First-principles data

HSE06 ΔSCF on r2SCAN+rVV10 geometries predicts that an S atom (in a molecule with no bond to the surface; bonded to 2 C; accepting an H bond from O) of intact adsorbed Et2S on α-cristobalite SiO2(101) with 4.9 single silanols per nm² (coverage 0.61 per nm²) (remark: its lab check passed, but had no case like this) has a S 2p3/2 core-level binding energy (CLBE, from the surface's pre-adsorption vacuum level, aligned to one measured peak) of 168.55 eV.